At the ωB97X-D3(BJ) level, the reactant complex of the gas-phase protolysis TaI5 + PH3 → Ta(PH2)I4 + HI (singlet) shows a tantalum–iodine distance for the bond that the reaction cleaves of 2.68 Å, a Ta-I MBO (bond broken on reaction) of 1.16, a hydrogen–phosphorus distance for the bond that the reaction cleaves of 1.40 Å, a H-P MBO (bond broken on reaction) of 0.95, a Ta-P bond distance (bond that forms during the reaction) of 2.62 Å and a Ta–P Mayer BO (bond made in the reaction) of 0.65.